DFT results

Within r2SCAN meta-GGA, the tin-vacancy pair (Sn_{Ga}–Va_{Ga}) in GaAs (remark: Sn_Ga–v_Ga can rearrange into a lower defect; v_Ga can rearrange into a lower defect) is found to have a complex binding energy (energy cost of separating the pair) for Sn_{Ga}^{•} + Va_{Ga}′ → (Sn_{Ga}–Va_{Ga})^{×} of 0.49 eV, a complex binding energy (energy cost of separating the pair) for Sn_{Ga}^{•} + Va_{Ga}′′ → (Sn_{Ga}–Va_{Ga})′ of 0.70 eV and a complex binding energy (energy cost of separating the pair) for Sn_{Ga}^{•} + Va_{Ga}′′′ → (Sn_{Ga}–Va_{Ga})′′ of 0.90 eV.

Within r2SCAN meta-GGA, the vacancy-hydrogen pair (Va_{Hf}–H_{i}) in zircon-type HfSiO4 (remark: v_Hf–H_i(-5) may not be converged) is found to have a (-3/-5) transition level above the valence band of 5.86 eV.

The (110) surface plane of CdAs2 (I4_122) (outermost layer half a plane of Cd, subsurface 2 As) was studied in r2SCAN+rVV10, where its surface energy equals 0.7 J/m².

Within r2SCAN meta-GGA, the (100) surface of Zn4B6O12Te (I-43m) (ending in half a plane of B over 2 Zn) is found to have a computed surface band gap of 3.86 eV.